Simulation summary

- low-density a-InGaZnO4 (ρ = 5.24 g/cm³), O atom (neighbours Ga at 1.84 Å (which has 4 O), Ga at 1.88 Å (4 O), In at 2.24 Å (6 O); 3.07 Å from the defect) at an O vacancy holding one H (charge -1; as H on metal; the missing O was bonded to 1 In and 2 Zn; nearest metals Zn at 1.9 Å, In at 2.4 Å, Zn at 2.8 Å, Ga at 3.2 Å and Ga at 3.4 Å): HSE06 on r²SCAN geometries (remark: such values missed their lab check; a learned potential made the glass; metals trap two of the electrons, and in HSE06 such forms are almost never as stable as charge +1) nuclear quadrupole coupling constant C_Q of ¹⁷O 4.57 MHz, electric field gradient asymmetry parameter 0.89